AuAl2 (Fm-3m), one P atom captured by the Al monovacancy, P with 4 Au and 6 Al neighbors, incl. vacancy formation, μ_P from PH3 with H2 released, μ_Al from pure Al; RPBE on rescaled r2SCAN geometries (remark: not checked against measurements); E_sol (no ZPE) 1.52 eV; dissolution energy with r2SCAN zero-point correction 1.33 eV
HfSiO4 (I41/amd), Sr dopant on a Hf site; DD-RSH-CAM (remark: a charge may not be stable); (0/-) CTL above the VBM 1.86 eV; (0/-) CTL below the CBM 7.03 eV; (-/2-) CTL above the VBM 2.01 eV; (-/2-) CTL below the CBM 6.88 eV
amorphous phase of In-Ga-Zn-O with 1:3:6 cation stoichiometry, Ga atom (bonded to 5 O; to 4 O without the defect; 2.46 Å from the defect) at interstitial H (charge -1; as a hydroxyl; nearest metals Ga at 2.5 Å, Zn at 2.7 Å, Ga at 2.8 Å, Zn at 2.9 Å and In at 2.9 Å); HSE06 on r2SCAN geometries (remark: such values missed their lab check; a learned potential made the glass; metals trap two of the electrons, and in HSE06 such forms are almost never as stable as charge +1; includes a lasting rearrangement of the glass); C_Q (e²qQ/h) of ⁷¹Ga -12.1 MHz
amorphous phase of In-Ga-Zn-O with 1:4:1 cation stoichiometry, Ga atom (bonded to 4 O at 1.83 to 1.89 Å) (the higher in coupling of 2 such), defect-free, melt-quenched sample 3; r²SCAN (remark: such values missed their lab check; a learned potential made the glass); C_Q (e²qQ/h) of ⁷¹Ga -12.7 MHz; quadrupolar asymmetry 0.89
substitutional magnesium (Mg_Ga) near the interface in an amorphous Al2O3-on-InGaZnO4 stack, both layers amorphous, 0.2 Å into the amorphous InGaZnO4 from interface 2, at a site bonded to 5 O, Fermi level at the VBM of amorphous InGaZnO4, against hcp Mg and α-Ga; HISS (remark: one site in one model; a hybrid's energy for a metal is a doubtful reference; not checked against measurements); defect formation energy E_f for q = +1 -3.08 eV; defect formation energy E_f for q = 0 -0.56 eV; defect formation energy E_f for q = -1 1.56 eV
the gas-phase protolysis SiCl(CH3)(OH)2 + H2O → SiCl(OH)3 + CH4; ωB97X-D3(BJ); entropy of reaction at 298 K and 1 bar -19.0 J/(mol K); zero-point energy difference (products minus reactants) 2.0 kJ/mol
normal near-interfacial Ge-Ge bond in a nitrided-GeO2-on-Ge structure ((001) orientation), at a depth of 0.1 Å in amorphous GeO2 from interface 2, with 3 Ge and 1 O nearest neighbors; HISS (remark: one site in one model; a metastable level in HSE06; not converged with the cell's size; the same calculation in HSE06 missed its lab check); defect level (-1/-2) above EV of germanium 0.70 eV
fluorinated anatase TiO2(001), with 4.7 terminal F per nm², after replacing 1.6 O per nm² by 2 F each, removal of one surface atom as TiF4(g), 1.28 nm² cell; HSE06//r2SCAN+rVV10 (remark: not checked against measurements; a rebuilt layer, which a real surface needn't reach; an upper bound); removal energy at the easiest site found, with any ligands taken from the surface 4.12 eV
loss of one H atom from adsorbed HCOOH to the Rh(111) surface, leaving HCOO* and H*, at a fluorine precoverage of 9.9 atoms per nm², slab area 1.01 × 10⁻¹⁴ cm² per cell; harmonic transition-state theory on optB88-vdW//rev-vdW-DF2 (remark: the same calculation in rev-vdW-DF2 missed its lab check on clean surfaces' barriers; the barrier may be too high, as the path starts above the reactants' lowest state; any barrier to entering the layer is left out); log10 of the reactive uptake coefficient at 300 °C, excluding site blocking by the layer -4.4
an O vacancy near the interface of HfO2 on GaN(0001), 0.8 Å into the amorphous HfO2 from interface 1, the Ga face, (0001), of GaN against HfO2; HISS (remark: one site in one model; one charge is only metastable; the glass itself may hold the carrier; the same calculation in HSE06 missed its lab check); (-1/-2) charge transition level above the VBM of GaN 4.80 eV
Ta (Im-3m), 1/2⟨111⟩ edge dislocation with an Ta interstitial, slip vector 1/2⟨111⟩ on (110), line sense along ⟨112⟩, one defect per 8.0 Å of dislocation length; GGA-PBEsol; lowest-energy site to core center distance 1.7 angstrom; excess Voronoi volume of the lowest-energy site, evaluated in the undecorated dislocation core 7.2 %
monoclinic HfO2, Rh dopant on a Hf site, charge 0, spin 1/2, about C1 symmetry, nucleus: O with 3 Hf at 2.08 to 2.13 Å, 2.67 Å from the atom with the most spin; r2SCAN on HSE06 geometries; ¹⁷O quadrupole coupling constant 0.79 MHz; Voronoi atomic spin population ρ 0.075 electrons
fifth transition state in the aqueous cleavage of the Si-N bond of SiF2-NH in the ring SiF2NH(SiH2NH)2 (a cluster model of silicon nitride) by water (helped by H3PO4), 3 further explicit waters, etchant at 1 mol/L, associative path; at this point: Si-O breaks and 3 H transfers; ωB97M-V/SMD//B3LYP-D4; Si-N WBO (bond to leaving group) 0.54; IAO charge on the central Si atom 1.91 e; IAO atomic charge on the departing N atom -0.95 e
amorphous In-Ga-Zn oxide (In:Ga:Zn = 2:3:1), O atom (bonded to 1 In, 1 Ga and 2 Zn at 1.86 to 2.29 Å), defect-free, quenched sample 5; r²SCAN (remark: such values missed their lab check; a learned potential made the glass); NQCC C_Q for ¹⁷O 1.98 MHz; quadrupolar asymmetry 0.83
a-InGaZnO4 model prepared by cooling at 3 K/ps, Ga atom (bonded to 4 O at 1.81 to 1.88 Å) (the highest in coupling of 3 such), defect-free, melt-quenched sample 6; r²SCAN (remark: such values missed their lab check; a learned potential made the glass); C_Q (e²qQ/h) of ⁷¹Ga 16.6 MHz; quadrupolar asymmetry 0.69
Si2H6 on Ru(0001) precovered with C5HF6O2 (hfac) at 1.3 per nm², 1.59 nm² cell, hfac: hexafluoroacetylacetonate; rev-vdW-DF2 (remark: an adsorbed state may be short-lived; only a state on top of the layer, and a chemisorbed one may have been missed; it may split as it lands); maximum Si–H bond distance in the adsorbate 1.50 angstrom; intra-adsorbate Si–Si bond length 2.35 angstrom